Calculated properties

- WMoSiN (space group R3m, #160), at a pressure of 1.5 GPa: SCAN computed band gap 0.00 eV